crystal	system	theory	remark	result
an O vacancy with added F near the interface of amorphous HfO2 on amorphous InGaZn4O7	0.1 Å into the amorphous InGaZn4O7 from interface 2	HISS	one site in one model; shallow levels aren't counted	only stable charge state within the gap of amorphous InGaZn4O7 1 e
amorphous Ta2O5 surface bearing 4.7 OH groups per nm²	reaction [C2H5O]* + Hf(NMe2)4 → NMe2* + [C2H5O]Hf(NMe2)3 (Hf(NMe2)4 = tetrakis(dimethylamido)hafnium) at a full inhibitor layer of ethanol (bound by EtOH + OH* → C2H5O* + H2O; 4.7 per nm²), 1.27 nm² cell, gas at 10 Pa	transition-state theory on r2SCAN+rVV10	not checked against measurements; from a constrained structure, not a true saddle; one patch of a glass that a learned potential made; the products lie above the transition state; the slab has a lower form; with estimated vibrations	Arrhenius activation energy for reaction from the adsorbed state (250 °C) 0.98 eV; log10 A (s⁻¹), reaction from the adsorbed state, 250 °C 13.1; log10 of the rate constant from the adsorbed state in s⁻¹ at 250 °C 3.7; log10 of the reactive uptake coefficient at 250 °C -9.0
unsupported (111) nanosheet comprising 5 cationic layers of orthorhombic Pca21-ZrO2	polar axis c, with 1 × (O replaced by 2 F) on each face per 46 Å² cell	one-shot HSE06 on r2SCAN+rVV10 orbitals and geometries	not checked against measurements	bulk energy of the parent phase with respect to monoclinic P21/c bulk 62.4 meV per cation
Mo(CO)6 + O2 + NH3 thermal ALD of Mo on an Mo(110) substrate, reactants dosed in the order listed	doses: 10 Pa for 2 s then 100 Pa for 10 s then 100 Pa for 10 s, with 5 s purges	a mean-field microkinetic model on rev-vdW-DF2 (worse than guessing on published processes)	this model missed its lab check; the model has no sink for the precursor's carbon, so any that stays limits growth; saturation is unsure, as dense layers rebuild the surface; unlimited, CVD-like growth from an endless supply of gas, with solid MoC favoured	net Mo GPC at 300 °C 24000 atoms/nm²
the gas-phase ion-pair formation e⁻ + SiH(NHMe) → Si(NHMe)⁺ + H⁻ + e⁻	-	CCSD(T)//ωB97X-D3(BJ)	not checked against measurements	thermochemical threshold at 0 K 9.12 eV
the gas-phase protolysis RhCl(CO)2 + CH3OH → Rh(CH3O)(CO)2 + HCl	-	ωB97M-V//ωB97X-D3(BJ)	this method missed its lab check on transition metals' reaction enthalpies	ΔHr(T = 298 K) 81.4 kJ/mol; reaction free energy ΔG at 100 °C and 1 bar 85.2 kJ/mol; reaction free energy ΔG at 200 °C and 1 bar 86.6 kJ/mol; reaction free energy ΔG at 300 °C and 1 bar 87.9 kJ/mol; reaction free energy ΔG at 400 °C and 1 bar 89.1 kJ/mol
amorphous InGaZnO_x (In/Ga/Zn molar ratio 3/1/1)	O atom (bonded to 3 In at 2.03 to 2.10 Å), defect-free, quenched sample 2	HSE06 on r2SCAN geometries	such values missed their lab check; a learned potential made the glass	¹⁷O quadrupole coupling constant (C_Q) 5.22 MHz
Y-substituted wurtzite GaN (41.7% cation-site substitution)	stress-free, one quasi-random Ga28Y20N48 cell, single domain	HSE06	the same calculation in r2SCAN+rVV10 missed its lab check	33 component of the piezoelectric strain tensor d 23.2 pm/V; 31 component of the piezoelectric strain tensor d -9.8 pm/V; 15 component of the piezoelectric strain tensor d -5.3 pm/V; d33,f with in-plane substrate clamping, along c 10.98 pm/V
gas-phase dissociative ionization e⁻ + GeMe2F → GeMe2 + F⁺ + 2 e⁻	-	CCSD(T)//ωB97X-D3(BJ)	not checked against measurements; a structure keeps a stray imaginary mode	thermochemical threshold at 0 K 21.68 eV
corundum-type gallium sesquioxide	Y on the Ga site, neutral, 1e20 defects/cm³	HSE06 (partly with r2SCAN force constants) + T-matrix and Boltzmann transport	the same calculation in r2SCAN missed its lab check	mean inverse phonon lifetime at 1.5 THz from defect-induced force-constant changes alone 0.84 ns⁻¹; mean inverse phonon lifetime at 2 THz from defect-induced force-constant changes alone 3.1 ns⁻¹; mean inverse phonon lifetime at 3 THz from defect-induced force-constant changes alone 34 ns⁻¹; mean inverse phonon lifetime at 4 THz from defect-induced force-constant changes alone 74 ns⁻¹; mean inverse phonon lifetime at 6 THz from defect-induced force-constant changes alone 33 ns⁻¹; mean inverse phonon lifetime at 8 THz from defect-induced force-constant changes alone 88 ns⁻¹
InAs (F-43m) at a substitutional Sn doping level of 2.8×10²⁰ cm⁻³ (In-site dopant fraction x = 1.56%)	periodic array of neutral dopants, at the undoped r2SCAN+rVV10 lattice, no spin-orbit coupling	r2SCAN	not checked against measurements; the sampled k-points may miss some valleys	Fermi energy above the conduction band edge for jellium doping of the pure host to the same electron density 1.201 eV
gas-phase oxygen transfer Ir(acac) + N2O → IrO(acac) + N2	acac: acetylacetonate	ωB97X-D3(BJ)	-	q(Ir) (Hirshfeld, reactant 1) 0.05 e; N–O bond length (reacting bond, second reactant) 1.18 Å; Mayer's bond order for the reacting nitrogen-oxygen bond in the second-listed reactant 1.74; Hirshfeld charge of the reacting N atom in the second reactant 0.22 e
aqueous conversion of [Mg(C4H4O6)(H2O)5] (octahedral, singlet, ligand bound by 1 carboxyl O, protonated at alcohol O ×2) to [Mg(C4H4O6)(H2O)4] (octahedral, singlet, ligand bound by 1 alcohol OH and 1 carboxyl O, protonated at alcohol O and coordinated alcohol O)	balanced by liquid water; ligand, in any protonation state: L-tartrate	ωB97M-V/SMD//B3LYP-D4 with no outer waters	not checked against measurements	standard free energy change ΔG° at 25 °C 1.8 kJ/mol
bare Cu(111)	full inhibitor layer of (diethylamino)trimethylsilane (bound by SiMe3(NEt2) → SiC7H18N* + ½ H2), 1.48 nm² cell, 1.3 molecules per nm²	rev-vdW-DF2//r2SCAN+rVV10	r2SCAN+rVV10 missed its lab check on layers' densities and losses; the full layer is unfavourable at 200 °C and 100 Pa; this layer may not form	mean per-molecule reaction energy (ΔE) 0.05 eV; re-adsorption reaction energy of the least strongly bound molecule 0.17 eV
dangling bond of N3≡Ga• type near the SiO2 interface with both polar faces of GaN	0.7 Å into the GaN from interface 1, the Ga face, (0001), of GaN against SiO2, total charge 0, reaction: Ga• + H2O → Ga-OH + H	r2SCAN+rVV10	one path at one site in one model; the released atom ends up bonded, not free; may include a change elsewhere in the stack; not checked against measurements	forward barrier height 1.55 eV
Ge-doped polar orthorhombic ZrO2 (Pca2₁) with Ge on 3.12% of cation sites	stress-free, one quasi-random Zr31GeO64 cell	HSE06	not checked against measurements	mean high-frequency relative permittivity 4.66
vacuum-separated Hf0.5Zr0.5O2 (100) slab containing 6 cation layers and constructed from the monoclinic structure (space group P21/c)	Hf and Zr in alternate planes, with 2 NH3 taken up on each face per 27 Å² cell	HSE06 on r2SCAN+rVV10 geometries	not checked against measurements; sensitive to the arrangement of H; the k-mesh can miss a band edge	ionisation energy (mean of both faces) 5.17 eV
gas-phase reaction Si(CH3)3(NHSi(CH3)3) + cyclo[OSiH2OSiH2OSiH2] → Si(CH3)3(NHSiH2OSiH2OSiH2OSi(CH3)3)	second reactant: a molecular model of a siloxane ring of three Si; surface modeled: silica	ωB97X-D3(BJ)	-	d(Si–N) of the broken bond in the product 4.02 Å; Mayer bond order of the broken Si-N bond in the product 0.00; length of the newly formed Si–O bond in the product 1.67 Å; Si–O Mayer bond order in the product (new bond) 1.00; length of the newly formed Si–N bond in the product 1.70 Å; Si–N Mayer bond order in the product (new bond) 1.15
gaseous Rh(OMe)2	name: dimethoxorhodium	PBE0-D3(BJ)//ωB97X-D3(BJ)	-	electronic spin-state splitting E_quartet − E_doublet 0.13 eV
gaseous RuH2(PF3)4	10 Pa in 100 Pa of N2	unimolecular rate theory on ωB97M(2)//PBE0-D3(BJ)	the same calculation in ωB97M-V missed its lab check on main-group rates	log k upper limit (base 10, k in s⁻¹) for total one-step unimolecular decomposition at 100 °C -6.5; log k upper limit (base 10, k in s⁻¹) for total one-step unimolecular decomposition at 200 °C -1.7; log k upper limit (base 10, k in s⁻¹) for total one-step unimolecular decomposition at 300 °C 1.6; log k upper limit (base 10, k in s⁻¹) for total one-step unimolecular decomposition at 400 °C 4.0; T(k_tot,upper = 0.01 s⁻¹) for one-step unimolecular decomposition 190 °C
PSG with a 1:8 P:Si atomic ratio (modeled as Si32P4O74)	reaction P-O + H2 → P-H + H-O of one molecule with one P-O bond, at one 1.55 Å bond picked as typical, with the attacked P bonded to 4 O, and the leaving O to 1 P and 1 Si at an angle of 145° to the bond	rev-vdW-DF2 on r2SCAN+rVV10 geometries	the same calculation in r2SCAN+rVV10 missed its lab check on reaction energies; the glass is a bond-switching model	product-state energy with the free molecule plus empty glass as the zero of energy (negative = more stable) 0.42 eV
gaseous BBr3(NH2Me)	-	PBE0-D3(BJ)	-	dipole moment 6.12 D; highest occupied molecular orbital eigenvalue, ε_HOMO -7.38 eV; computed frontier orbital energy gap 6.52 eV; zero point energy 199.0 kJ/mol; S°(298 K) 399 J/(mol K); ω of the strongest IR band (harmonic) 690 cm-1
4H-carborundum	complex formed by Be on the Si site and H in an interstitial position, 4H polytype, charge -1, nearly C3v symmetry, local vibrational mode: the highest of 4, mainly a stretch of C-H	RPBE at r2SCAN's lattice	rough, as the stretch pulls hard on its neighbours	wave number within the harmonic approximation 3268 cm-1
amorphous HfO2 surface with an initial OH density of 6.7 nm⁻², after uptake of 6.7 HF nm⁻²	1.20 nm² cell	r2SCAN+rVV10	a rebuilt layer, which a real surface needn't reach; one patch of a glass that a learned potential made	mean net atomic charge (Bader) before modification, surface Hf that gains 1 added F neighbours 2.71 e; mean Bader charge of surface Hf bonded to 1 added F, after modification 2.74 e; starting mean length of the surviving Hf–O back bonds at surface Hf to which 1 added F will be bonded 2.135 Å; average length of the unbroken Hf–O back bonds after surface modification, for surface Hf atoms with 1 added F attached 2.139 Å